In2Te3 in C2/m, freestanding sheet, 2 monolayers / HSE06+D3 / cleavage energy Ecl 0.18 J/m²
Bi4Sb2SeTe8 in Cm / SevenNet-0+D3(BJ) (machine-learned potential) (remark: without LO-TO splitting) / ω_max(Γ) 159 cm⁻¹
Ag4Al3Ca2Mg in P-4m2, substitutional Ti impurity at the Ca site (TiCa), 12.5% Ti-doped / MS-PBEl / N(E) within ~0.4 eV of EF 0.451 states/eV per atom
CuHf5Te2Ti in Amm2 / PET-OMAD-S (machine-learned potential) / S-wave velocity of the polycrystalline material 2.179 km s⁻¹ / Debye temperature from elastic wave velocities 268.0 K
ordered W0.1875Mo0.8125 in Amm2, neutral Mo vacancy (VMo) (site 2 of 7), supercell of 32 atoms / hybrid DFT (HSE06) (remark: doubtful) / N(E) within ~0.4 eV of EF 0.438 states/eV per atom
SrPtGa3 in C2/c, Si substituting for Ga (5-fold site), 1 in 18 / SG4 (remark: doubtful: it includes the strain energy of another functional's geometry) / energy of substitution -0.21 eV
FeMgPtRh in F-43m / PET-OMat-S (machine-learned potential) / G_Hill 60.01 GPa / E_Hill 159.2 GPa / c11 193.3 GPa / c12 133.2 GPa / c44 94.99 GPa / Hill-averaged Poisson ratio 0.327
Fe2Ga2S5 in P-3m1, sheet, 2 layers / rVV10 (remark: not the ground state) / N(E) within ~0.2 eV of EF 0.840 states/eV per atom / spin polarization near the Fermi level -63.11 % / max. atomic spin moment ms 3.209 μ_B
Mg2S3TeZn2(0 1 0) slab in Cm, film thickness 8.0 Å / hybrid DFT (HSE06) / calculated bandgap energy 3.55 eV
P4Zr7 in P-1 / HISS / N(E) within ~0.4 eV of EF 0.436 states/eV per atom
Al4InPSb4(1 0 0) slab in I-4, film thickness 4.8 Å / WC (remark: doubtful: it includes the strain energy of another functional's geometry) / E_surf 0.91 J/m²
TaPd3 in P21/m / hybrid DFT (HSE06) / N(E) within ~0.4 eV of EF 0.328 states/eV per atom
NZr4(1 1 0) slab in Cmce, film thickness 5.6 Å / hybrid DFT (HSE06) / calculated bandgap energy 0.00 eV
RuSiZn2(10-10) slab in P63/mmc, film thickness 10.3 Å / BEEF-vdW (remark: doubtful) / N(E) within ~0.2 eV of EF 0.435 states/eV per atom
Pt2Se5Te3Ti2 in P3m1 / r2SCAN+D3(BJ) / N(E) within ~0.4 eV of EF 0.408 states/eV per atom / spin polarization near the Fermi level 13.86 % / max. atomic spin moment ms 0.188 μ_B
Na2CN2 in C2/m, (010) surface, 14.8 Å film / DFT-PBEsol / E_surf 0.31 J/m²
EuH6Mg2 in P4/mmm / hybrid DFT (HSE06) / calculated largest eigenvalue gap in the neighborhood of the Fermi level 1.653 eV / calculated gap between the highest occupied and lowest unoccupied levels 1.653 eV / max. atomic spin moment ms 6.844 μ_B
TaTe8Zr3 in R-3m / optPBE-vdW (remark: doubtful: it includes the strain energy of another functional's geometry) / E_form -0.73 eV atom⁻¹
Ti12In3Sn in Pmmm / DFT (LDA) / N(E) within ~0.4 eV of EF 1.473 states/eV per atom
BiSc2Se in R3m, neutral Se vacancy (VSe), 28-atom supercell, elemental reference states / PET-OMat-S (machine-learned potential) / energy of formation 4.09 eV
delta-O3SiSr, substitutional K impurity at the Sr site (KSr) (site 3 of 3), 1 out of 6 / DFT (LDA) (remark: doubtful: it includes the strain energy of another functional's geometry) / energy of substitution 4.95 eV
As2Au2CsK2Na in Pm / DFT (r2SCAN) (remark: doubtful: the cell and its end members may not have kept one structure) / energy of mixing ΔE_mix (reference states: K3NaAu2As2 and Cs3NaAu2As2, both in space group Pm) 17.22 meV per atom
Fe3MnNi in R3m / DFT (r2SCAN) / N(E) within ~0.4 eV of EF 0.759 states/eV per atom / spin polarization near the Fermi level -57.97 % / max. atomic spin moment ms 3.502 μ_B
InSb-IV in Cmcm, substitutional Si impurity at the In site (SiIn) (site 1 of 2), 1 out of 12 / DFT (r2SCAN) (remark: doubtful) / energy of substitution 1.14 eV
Al3PtTi2 in Cmmm / DFT-PBEsol / N(E) within ~0.4 eV of EF 0.647 states/eV per atom
CrMo4V4 in I4/mmm / DFT-PBEsol / mean atomic volume 13.8 Å³ per atom
AuCoSn6 in R-3, substitutional Ni impurity at the Co site (NiCo), 1 out of 4 / DFT (LDA) (remark: doubtful: it includes the strain energy of another functional's geometry) / energy of substitution -0.47 eV
Cl6InMgV in P312, neutral Cl vacancy (Vac_{Cl}), 27-atom supercell, elemental reference states / r2SCAN+rVV10 (remark: doubtful: it includes the strain energy of another functional's geometry) / energy of formation 2.27 eV
VTe4 in P4/mcc, (100) surface, 19.1 Å film / HISS+SOC (remark: doubtful: it includes the strain energy of another functional's geometry) / E_surf 0.02 J/m²
ordered CdS0.2Te0.8 in Cm, substitutional P impurity at the Te site (PTe) (site 4 of 4), 1 out of 12 / mBEEF (remark: doubtful: it includes the strain energy of another functional's geometry) / energy of substitution 1.84 eV
As2Ga3InN2 in R3m, substitutional Si impurity at the N site (SiN) (next to 3 Ga and 1 In), 1 out of 8 / DFT (LDA) (remark: doubtful: it includes the strain energy of another functional's geometry) / energy of substitution 0.62 eV
AlGeO5Y in Pbam, substitutional Zn impurity at the Al site (ZnAl), 1 out of 4 / DFT (r2SCAN) / energy of substitution 6.41 eV